At the rev-vdW-DF2 level, the band of the O-H stretch of hydrogen-bonded OH bonded to Si (one mode per cell) at the reacting site after the step O-H* + (O)2Hf(C5H5)(NMe2)* → (O)3Hf(C5H5)* + HNMe2 (earlier: HfCp(NMe2)3 binds at O-H and loses NMe2 as HNMe2, then the grafted group loses NMe2 as HNMe2 to another O-H) on amorphous SiO2 with 4.1 OH per nm² (1.5 nm² cell) (remark: such values missed their lab check in r2SCAN+rVV10; one small patch, and a learned potential made the glass; the product may have lower forms) shows a harmonic wavenumber of 3520 cm-1.